Formula; System; Theory; Remark; Result
adsorbed CO on the Hf/N-terminated (100) surface of HfN; periodic surface cell of 1.03 square nanometres; harmonic free energies on rev-vdW-DF2; "not checked against measurements; rough, and ignores reactions"; "thermodynamic equilibrium coverage (T = 200 °C, p = 10 Pa CO) 5.8 per nm²; thermodynamic equilibrium coverage (T = 300 °C, p = 10 Pa CO) 0.0 per nm²; thermodynamic equilibrium coverage (T = 400 °C, p = 10 Pa CO) 0.0 per nm²"
H/Cu(111) adlayer system with atomic H; periodic surface cell of 0.9 square nanometres; harmonic free energies on RPBE//rev-vdW-DF2; rough, and ignores reactions; "thermodynamic equilibrium coverage (T = 200 °C, p = 10 Pa H2) 0.0 per nm²; thermodynamic equilibrium coverage (T = 300 °C, p = 10 Pa H2) 0.0 per nm²; thermodynamic equilibrium coverage (T = 400 °C, p = 10 Pa H2) 0.0 per nm²"
NH3/Mo(110); periodic surface cell of 1.12 square nanometres; harmonic free energies on RPBE//rev-vdW-DF2; rough, and ignores reactions; "thermodynamic equilibrium coverage (T = 200 °C, p = 10 Pa NH3) 0.0 per nm²; thermodynamic equilibrium coverage (T = 300 °C, p = 10 Pa NH3) 0.0 per nm²; thermodynamic equilibrium coverage (T = 400 °C, p = 10 Pa NH3) 0.0 per nm²"
Cl adatom overlayer on Al/Ru-terminated RuAl(110); periodic surface cell of 1.01 square nanometres; harmonic free energies on optB88-vdW//rev-vdW-DF2; "not checked against measurements; rough, and ignores reactions"; "thermodynamic equilibrium coverage (T = 200 °C, p = 10 Pa Cl2) 9.9 per nm²; thermodynamic equilibrium coverage (T = 300 °C, p = 10 Pa Cl2) 9.9 per nm²; thermodynamic equilibrium coverage (T = 400 °C, p = 10 Pa Cl2) 7.9 per nm²"
adsorbed NO on the Co/Si-terminated (110) surface of CoSi2; periodic surface cell of 1.21 square nanometres; harmonic free energies on RPBE//rev-vdW-DF2; "not checked against measurements; rough, and ignores reactions"; "thermodynamic equilibrium coverage (T = 200 °C, p = 10 Pa NO) 6.6 per nm²; thermodynamic equilibrium coverage (T = 300 °C, p = 10 Pa NO) 6.6 per nm²; thermodynamic equilibrium coverage (T = 400 °C, p = 10 Pa NO) 3.3 per nm²"